First-principles data

compound & symmetry & case & method & remark & result \\
\hline
CH3CCC(CH3)O* → CH3C(O)CCCH2* + H* on Ru/Si-terminated RuSi(110) with the CsCl structure & - & - & harmonic transition-state theory on r²SCAN+rVV10//rev-vdW-DF2 & the same calculation in rev-vdW-DF2 missed its lab check on barriers & 200 °C forward rate constant, log10(k/s⁻¹) 7.2; 300 °C forward rate constant, log10(k/s⁻¹) 8.2; 400 °C forward rate constant, log10(k/s⁻¹) 8.9; log10 of the site-normalized backward rate constant in s⁻¹ at unit coverages, 300 °C 9.4; log10 of the reactive sticking probability at 300 °C 0.0 \\
t-ZrO2 (101) slab in vacuum (P42/nmc, 5 cation layers) & - & indexing cell 3.6 Å × 3.6 Å × 5.2 Å, H2O uptake of 2 per 45 Å² per side & r²SCAN+rVV10 & not checked against measurements & average Bader charge on the cations of cation plane 1, counting inwards from the surface (mean of the two sides) 2.67 e; average Bader charge on the cations of cation plane 2, counting inwards from the surface (mean of the two sides) 2.68 e; average Bader charge on the cations of cation plane 3, counting inwards from the surface (mean of the two sides) 2.69 e \\
Mn substituting for Si at the (110) twin boundary in MnP-type NiSi & - & 1.47 solute atoms per nm² & LDA & - & magnetic moment at the Mn solute site 3.21 Bohr magnetons \\
a-Al2O3 (7.2 OH/nm²) & - & W(CO)6 adsorbed on a full inhibitor layer of (dimethylamino)trimethylsilane (bound by SiMe3(NMe2) + H* → SiC3H9* + C2H7N; 2.7 per nm²), less one molecule per cell,, A = 1.11 nm² per cell & optB88-vdW//r²SCAN+rVV10 & not checked against measurements; one patch of a glass that a learned potential made; the slab has a lower form & adsorption energy of the intact molecule, negative when bound -0.86 eV \\
free pair of neutral neon and silver atoms & - & state: lowest found, energy reference: free atoms & scalar-relativistic r²SCAN & not checked against measurements & interaction energy at a separation of 1.1 Å 50.88 eV; interaction energy at a separation of 1.2 Å 32.36 eV; interaction energy at a separation of 1.3 Å 20.53 eV; interaction energy at a separation of 1.4 Å 13.05 eV; interaction energy at a separation of 1.5 Å 8.346 eV; interaction energy at a separation of 1.6 Å 5.380 eV \\
reaction SiF2CH3* → CH3* + SiF2* on Si-terminated PtSi(011) (axes b < a < c) & - & - & rev-vdW-DF2 & - & C–Si distance in the transition state, breaking bond 2.07 Å; imaginary frequency of the transition state (magnitude, rigid slab) 177 cm⁻¹; net QTAIM charge on the adsorbate in the transition state 0.10 e; change in forward activation energy on including zero-point energy -0.04 eV \\
Si2N2O & Cmc21, No. 36 & Zn on the Si site, net magnetization 3 μB (q = +1), 2 μB (q = 0), metastable geometry for q = 0 & HSE06 & the spin is unsure; such energies were too low in their lab check & photon energy of vertical emission on electron capture at charge +1, if radiative 5.24 eV; vertical excitation energy from the VBM to the defect level, initial charge state +1 1.36 eV \\
the reaction RuH2(PF3)4* → RuH2(PF3)3* + PF3* on Al-terminated RuAl(100) & - & - & harmonic transition-state theory on rev-vdW-DF2 & this method missed its lab check on barriers; only an estimate, as no saddle converged & 200 °C forward rate constant, log10(k/s⁻¹) 13.0; 300 °C forward rate constant, log10(k/s⁻¹) 13.1; 400 °C forward rate constant, log10(k/s⁻¹) 13.1; log10 of the reactive sticking probability at 300 °C -0.1 \\
amorphous InGaZnO4 quenched at 270 K/ps & - & Ga atom (bonded to 5 O; 3.22 Å from the defect) at interstitial H (charge -1; as a hydroxyl; nearest metals Ga at 2.4 Å, In at 2.6 Å, In at 2.6 Å, Zn at 3.0 Å and Ga at 3.2 Å) & r²SCAN & not checked against measurements; a learned potential made the glass; it may ionize in a larger cell; metals trap two of the electrons, and in HSE06 such forms are almost never as stable as charge +1; includes a lasting rearrangement of the glass; without the cell's charged background, about 0.2 eV higher per unit of positive charge; with the core hole its sign may differ & Ga 1s binding energy shift without final-state effects, relative to the Ga average in the defect-free film -0.26 eV; Ga 1s binding energy shift in the initial-state approximation, relative to the same atom without the defect 0.21 eV \\
GaEt3 adsorbed on β-Si3N4(0001) with 6.0 OH and 6.0 NH per nm² & - & molecular adsorbate, areal density 0.67 nm⁻² & r²SCAN+rVV10 & the surface is metastable, as it has a lower form & total Bader charge summed over the adsorbate atoms, net of nuclear charge -0.01 e; VL shift upon adsorption -0.01 eV \\
Ti-for-Hf substitution in a freestanding 1T-phase HfSe2 monolayer & - & - & rev-vdW-DF2 & such values missed their lab check & transition level ε(0/-) measured from the VBM 0.63 eV; transition level ε(0/-) measured down from the CBM -0.07 eV; (0/-1) charge transition level relative to the vacuum level -5.06 eV \\
(101)-oriented α-cristobalite SiO2 with a single-silanol surface concentration of 4.9 × 10¹⁴ cm⁻² & - & N atom (in C4H12NOSi; bonded to 2 C and Si; accepting an H bond from O) of the adsorbed product of the step O-SiH2(NEt2)* + N2O → O-SiH(NEt2)(OH)* + N2 (earlier: SiH2(NEt2)2 binds at O-H and loses NEt2 as HNEt2), adsorbed at a surface density of 0.61 × 10¹⁴ per cm² & HSE06 ΔSCF on r²SCAN+rVV10 geometries & its lab check passed, but had no case like this; the product may have lower forms & binding energy Eb of the nitrogen 1s level with respect to the vacuum level of the surface without adsorbates (calibrated to one measured line) 404.06 eV \\
otherwise Cl-covered Si(001)-2×1 & - & reaction SiHCl3(g) → SiHCl2* + Cl* (dissociative adsorption) at the two atoms of one dimer (bare Si and bare Si), 2.36 nm² cell & HSE06-D3(BJ)//r²SCAN+rVV10 with a ωB97M-V cluster correction & r2SCAN+rVV10 missed its lab check on barriers & Ea from the adsorbed state 0.40 eV; saddle-point energy relative to the separated reactants -0.36 eV; Ea,rev 1.88 eV; overall energy barrier (largest rise from any state to a later one) 0.40 eV \\
inward diffusive transport of F at the mixed Al–Co termination of CoAl(110) & - & F at 1.5 at./nm², from its strongest binding site on the surface to its strongest within 2.15 Å below it & r²SCAN+rVV10 + harmonic transition-state theory on rescaled rev-vdW-DF2 geometries and vibrations & not checked against measurements; the slab may have a lower magnetic state & log₁₀(k/s⁻¹) at 200 °C -34.7; log₁₀(k/s⁻¹) at 300 °C -26.5; log₁₀(k/s⁻¹) at 400 °C -20.8 \\
reaction IrCp(CO)2* + O* → IrCp(CO)* + CO2* on Ir(211) & - & - & harmonic transition-state theory on RPBE//rev-vdW-DF2 & a lower path, on which other bonds change too, may exist; only an estimate, as no saddle converged & log10 of the site-normalized backward rate constant in s⁻¹ at unit coverages, 300 °C -0.7 \\
Ba interstitial in hydrogenated amorphous silicon nitride (a-SiN:H, 20 at.% H) & - & Fermi level in the centre of the gap & r²SCAN & not checked against measurements; the glass is a bond-switching model; no lower charge was tried & lowest-energy charge state 0.00 e \\
near-interface trivalent silicon (two Si back bonds, one O back bond), Al2O3/SiO2 bilayer on Si(001) & - & 0.5 Å inside the Si from interface 4, where its bottom (001) surface meets SiO2 & HSE06 & one site in one model; this method failed its lab check & Et − Ev (+1/0), Si 0.43 eV; thermodynamic transition level (+1/0), energy below the conduction band minimum of Si 0.70 eV; thermodynamic transition level ε(+1/0) relative to the valence band maximum of amorphous Al2O3 3.59 eV; energy from the +1/0 transition level up to the amorphous Al2O3 CBM 1.85 eV; thermodynamic transition level ε(+1/0) relative to the valence band maximum of amorphous SiO2 4.08 eV; energy from the +1/0 transition level up to the amorphous SiO2 CBM 3.39 eV \\
bimolecular oxidative-addition reaction between PtCl2(CO)(g) and HI(g) producing PtHCl2I(CO)(g) & - & - & transition-state theory with Eckart tunneling on ωB97M-V//ωB97X-D3(BJ) & this method missed its lab check on rates; overstated, as the saddle lies below the reactants; may be far slower at low pressure & log10 of the fraction of collisions leading to reaction at 100 °C (high-pressure limit) -0.2; log10 of the fraction of collisions leading to reaction at 200 °C (high-pressure limit) -0.8; log10 of the fraction of collisions leading to reaction at 300 °C (high-pressure limit) -1.3; log10 of the fraction of collisions leading to reaction at 400 °C (high-pressure limit) -1.6 \\
HfF4 adsorbed on the clean Mo(110) surface & - & molecular adsorbate, areal density 0.89 nm⁻² & vdW-DF2 & the same calculation in r2SCAN+rVV10 missed its lab check & electronic adsorption energy ΔE_ads, exothermic negative -1.24 eV \\
gas-phase dissociative electron attachment e⁻ + TMDSO → (CH3)2SiHOSi(CH3)2 + H⁻ & - & parent molecule: 1,1,3,3-tetramethyldisiloxane & B2GP-PLYP-D3(BJ)//ωB97X-D3(BJ) & not checked against measurements & thermochemical reaction threshold ΔE(0 K) 3.42 eV \\
gaseous Ge(SiMe3)Cl3⁺ & - & doublet, cation of: trichloro(trimethylsilyl)germane & ωB97X-D3(BJ) & - & Ge-Si internuclear distance 2.666 Å; distance between the central Ge atom and a coordinating Cl atom 2.091 Å; bond angle ∠(Cl–Ge–Cl) 114 degrees; θ_Cl-Ge-Si 104 degrees \\
substrate-free HfO2 film with a thickness of 3 cation layers, cut parallel to the (001) plane of the polar Pca21 crystal & - & Ps along c, 1 × (F⁻ adsorbed on the + face, F replacing O on the − face) per cell of area 26 Å² & r²SCAN+rVV10 & not checked against measurements & distance between cation planes 1 and 2, counting from the positively polarised side 2.385 Å; distance between cation planes 2 and 3, counting from the positively polarised side 2.475 Å \\
the intermediate in the aqueous cleavage of the Si-N bond of Si(OH)3-N(SiH3)2 (a cluster model of silicon nitride) by water (helped by NH3) & - & 3 further explicit waters, etchant at 1 mol/L, associative path; at this point: adduct & B3LYP-D4/C-PCM & - & d(Si–N) for the bond to the leaving group 1.770 Å \\
SiO2 on (001) silicon (model 2) & - & Si dangling bond (backed by three Si, a model of the Pb1 centre) near the interface, 1.1 Å into the Si from interface 2, total charge +1, reaction: Si-H + H in a bond of the channel → bare Si + H2 & HISS + transition-state theory with a kT/h prefactor & one path at one site in one model; an end point may not be fully relaxed; the same calculation in HSE06 missed its lab check & lg(kf/s⁻¹), ZPE-corrected, at 125 °C 0.6; lg(kf/s⁻¹), ZPE-corrected, at 400 °C 5.9; base-10 logarithm of the reverse rate constant (s⁻¹) including zero-point energy at 125 °C 7.6; base-10 logarithm of the reverse rate constant (s⁻¹) including zero-point energy at 400 °C 10.0 \\